Calculated properties

At the HSE06 hybrid DFT level, a Mn interstitial defect (Mn$_{\mathrm{i}}$) in monoclinic hafnium(IV) oxide [P2$_1$/c] shows a shortest Mn–O bond length, q = +4 of 1.81 Å, a shortest Mn–O bond length, q = +3 of 1.84 Å, a shortest Mn–O bond length, q = +2 of 1.89 Å, a shortest Mn–O bond length, q = +1 of 2.04 Å, a shortest Mn–O bond length, q = 0 of 2.05 Å and a shortest Mn–O bond length, q = -1 of 1.92 Å.
According to DD-PBE0 on HSE06 geometries, interstitial Al in diamond cubic Si [Fd-3m] (charge +2, spin 1/2, about Td symmetry, nucleus: Si with 4 Si at 2.35 to 2.36 Å, 4.73 Å from the atom with the most spin, mean of 4 alike) (remark: the isotropic part lacks core polarization) has an isotropic hyperfine constant a(²⁹Si) of -11.5 MHz and an axial component b of the ²⁹Si hyperfine tensor (A∥ = a + 2b) of -0.20 MHz.
At the HSE06 on r2SCAN geometries level, a Zn atom (bonded to 4 O; 3.18 Å from the defect) at an O vacancy (charge 0; the missing O was bonded to 1 In, 1 Ga and 2 Zn; nearest metals Ga at 1.8 Å, In at 2.3 Å, Zn at 2.5 Å, Zn at 2.5 Å and Zn at 3.2 Å) in amorphous InGaZnO$_4$ (remark: such values missed their lab check; a learned potential made the glass) shows a nuclear quadrupole coupling constant C_Q of ⁶⁷Zn of 15.8 MHz.
At the r2SCAN+rVV10 level, rutile TiO$_2$–HfO$_2$ with (001) superlattice ordering (7 and 1 cation planes in turn, stress-free, space group Pmna) (remark: not checked against measurements) shows a mean Ti–X distance (X = bonded atom) of 1.953 Å, a shortest bond distance involving titanium of 1.880 Å, an effective coordination number of Ti of 5.9, a maximum Ti displacement from the ideal position of 0.14 Å, a mean Hf–X distance (X = bonded atom) of 2.062 Å and a shortest bond distance involving hafnium of 2.054 Å.
At the r2SCAN+rVV10 level, La-substituted wurtzite GaN (8.33% cation-site substitution) ((0001) film, biaxial strain ε = -3%, one quasi-random cation arrangement in a Ga$_{44}$La$_4$N$_{48}$ cell) shows an effective coordination number of Ga of 4.0, an average length of bonds to Ga of 1.930 Å, an effective coordination number of La of 4.0, an average length of bonds to La of 2.294 Å, an effective coordination number of N of 3.8 and an average length of bonds to N of 1.935 Å.
According to rev-vdW-DF2, solid Mo(C4H6F3O)4O (C4H6F3O has SMILES CC(C)([O-])C(F)(F)F) (molecular crystal, space group P-1, hypothetical packing copied from the W analogue) has a ρ of 1.800 g/cm^3 and a lowest optical phonon frequency at q = 0 of 13 1/cm.
According to r2SCAN+rVV10, the ligand transfer F* + AlH(CH3)2 → H* + AlF(CH3)2, which hands H to a top Ga atom (originally bonded to 3 F and 2 O) on fluorinated (010)-oriented beta-phase Ga$_2$O$_3$, fluorine areal density 11.6×10¹⁴ cm⁻² (cell area 1.37 nm²) (remark: the surface is metastable, as it has a lower form) has an interatomic H-Ga distance in the activated complex (bond made by the reaction) of 1.55 Å, an interatomic Al-F distance in the activated complex (bond made by the reaction) of 2.60 Å, an Al-H separation at the saddle point (bond broken in the reaction) of 1.99 Å, a F-Ga separation at the saddle point (bond broken in the reaction) of 2.54 Å and a lower bound for the TS imaginary mode (magnitude) of 70 1/cm.
At the rev-vdW-DF2 level, the reaction SiH3N(C(CH3)(NCH3))(CH3)* → SiH2N(C(CH3)(NCH3))(CH3)* + H* on Ir(111) (remark: this method missed its lab check; it probably has a faster way to split; no saddle, as the path falls straight to the products; a reactant or product has no intact minimum; further bonds break past the saddle) shows a maximum energy along the proposed reaction path, relative to the gas-phase reactant of -3.49 eV.
At the RPBE on rescaled r2SCAN geometries level, a freestanding nanowire (growth direction [2$\bar{1}$$\bar{1}$0], diameter 1.54 nm) of WC (tungsten monocarbide) [P$\bar{6}$m2] (52 atoms/cell, cell formula W$_{26}$C$_{26}$, 300 K, I ∥ wire axis) (remark: not checked against measurements; functionals differ widely on its moments; its moments gain little, and may vanish with more k-points; the k-mesh may miscount a channel) shows a conductance in the ballistic limit of 10.9 G₀, a Sharvin conductance per unit area of 0.447 ×10¹⁵ S/m², an area-normalized ballistic conductance relative to bulk of 1.63, a conductivity ratio σ/σ$_{bulk}$ assuming equal, constant relaxation times of 1.31 and a relative contribution of the majority spin channel to the total ballistic conductance of 49 %.
According to rev-vdW-DF2//r2SCAN+rVV10, the reaction O-SiMe2(NMe2)* + N2O → O-SiMe(NMe2)(OMe)* + N2 (oxidant's insertion; following O-H* + SiMe2(NMe2)2 → O-SiMe2(NMe2)* + HNMe2; the grafted Si is bonded to one O of the surface) on α-cristobalite SiO$_2$(101) terminated by 4.9 non-geminal single silanol groups per nm² (surface supercell of 1.63 nm²) (remark: not checked against measurements) has an activation barrier from the adsorbed state of 2.50 eV, an E$_{TS}$ relative to separated reactants of 2.27 eV, a barrier for the back reaction of the adsorbed products of 5.14 eV and an overall reaction barrier, maximum energy rise from any state to a subsequent state, including product desorption of 2.50 eV.
According to r2SCAN+rVV10, pseudomorphic Rh on Au(110) (3 monolayers) (remark: two layers have merged into one denser, buckled layer) has a work function of 5.01 eV, a d$_{min}$ between first-ML atoms and substrate Au of 2.74 Å, a q$_{Bader}$ per atom (first layer) of 0.12 e, a magnitude of the topmost atomic layer's Hirshfeld magnetic moment per atom (spin only) of 1.16 μB and a first moment of the top layer's d-projected DOS relative to E$_F$ of -1.82 eV.
According to HSE06 on r2SCAN geometries, an O atom (bonded to 3 In and 1 Zn; 2.82 Å from the defect) at an O vacancy (charge 0; the missing O was bonded to 2 In, 1 Ga and 1 Zn; nearest metals Ga at 1.3 Å, In at 2.0 Å, In at 2.4 Å, Zn at 2.5 Å and In at 3.5 Å) in amorphous In-Ga-Zn oxide (In:Ga:Zn = 4:1:1) (remark: such values missed their lab check; a learned potential made the glass) has a NQCC C_Q for ¹⁷O of -4.31 MHz.